Calculated properties

At the MS1 level, Cl substituting for Se in Sr2Mn2OSe2F2 (I4/mmm) (1 in 8) (remark: doubtful) shows a total spin magnetic moment of the cell of 0.004 μB and a highest spin moment of any atom of 4.301 μB.
At the r²SCAN level, a neutral As vacancy defect (Vac_As) in tetragonal BaMgAsH (P4/nmm) (supercell of 32 atoms) shows a total spin magnetic moment of the cell of 1.001 μB and a highest spin moment of any atom of 0.022 μB.
At the BEEF-vdW level, a vanadium substitutional on Zr (site 2 of 2) in triclinic Y₄Zr₃O₁₂ (P1̄) (sublattice concentration 1/6) shows a total spin magnetic moment of the cell of 0.999 μB and a highest spin moment of any atom of 0.954 μB.
According to r²SCAN, a Sr substitutional on Y (Sr_Y) (site 2 of 4) in orthorhombic ordered YSc₀.₇₅In₀.₂₅N₂ (Imm2) (sublattice concentration 1/8) (remark: doubtful) has a total spin magnetic moment of the cell of 0.038 μB and a highest spin moment of any atom of 0.079 μB.
According to LDA, a Re substitutional on Si (Re_Si) in tetragonal Ba₃SiO₅ (tribarium silicate) (I4/mcm) (sublattice concentration 1/4) has a total spin magnetic moment of the cell of 1 μB and a highest spin moment of any atom of 0.574 μB.
According to r²SCAN, an Ir substitutional on Pb (Ir_Pb) in B1 lead sulphide (sublattice concentration 1/16) (remark: doubtful) has a total spin magnetic moment of the cell of 0.997 μB.
According to SCAN, a Cd substitutional on In (Cd_In) (site 1 of 2) in tetragonal ordered In₀.₅Ga₀.₂₅Al₀.₂₅N (I4̄) (with 12.5% cadmium) has a total spin magnetic moment of the cell of 1 μB and a highest spin moment of any atom of 0.166 μB.
At the PBEsol level, Pb substituting for Bi in BiTeO3I (P21/c) (1 in 4) shows a total spin magnetic moment of the cell of 1 μB and a highest spin moment of any atom of 0.310 μB.
According to N12, P substituting for O in AgBO2 (I-42d) (1 in 16) (remark: doubtful: the moment doesn't fit the electron count, so bands are partly filled on this k-mesh) has a total spin magnetic moment of the cell of 0.706 μB and a highest spin moment of any atom of 0.107 μB.
At the AK13 level, a neutral As vacancy defect (Vac_As) (site 3 of 4) in rhombohedral Ga₄Al₃P₃As₄ (R3m) (supercell of 42 atoms) shows a total spin magnetic moment of the cell of 1 μB and a highest spin moment of any atom of 0.224 μB.
According to PBEsol, a Te substitutional on Bi (Te_Bi) in rhombohedral Rb₂KAu₃Bi₂ (R3̄m) (sublattice concentration 1/8) (remark: doubtful) has a total spin magnetic moment of the cell of 0.185 μB and a highest spin moment of any atom of 0.009 μB.
According to AM05, a Ta substitutional on Zn (Ta_Zn) in ilmenite-type zinc metasilicate (sublattice concentration 1/8) has a total spin magnetic moment of the cell of 2.928 μB and a highest spin moment of any atom of 1.601 μB.
At the PBEsol level, triclinic Mg₃Nb₂O₇F (P1) (near pair) shows a total spin magnetic moment of the cell of 2 μB and a highest spin moment of any atom of 0.386 μB.
At the mBEEF level, a neutral Ba interstitial in Ba2SrCaSe4 (P2/m) (32-atom cell) (remark: doubtful: the moment doesn't fit the electron count, so bands are partly filled on this k-mesh) shows a total spin magnetic moment of the cell of 1.419 μB and a highest spin moment of any atom of 0.075 μB.
At the vdW-DF-cx level, a neutral O vacancy (next to 1 V) in HfV2WO10 (P4) (28-atom cell) shows a total spin magnetic moment of the cell of 2 μB and a highest spin moment of any atom of 0.757 μB.
At the PBEsol level, a C substitutional on N (C_N) (site 6 of 6) in trigonal Sc₃GaAl₂N₆ (P3m1) (sublattice concentration 1/18) shows a total spin magnetic moment of the cell of 1 μB and a highest spin moment of any atom of 0.453 μB.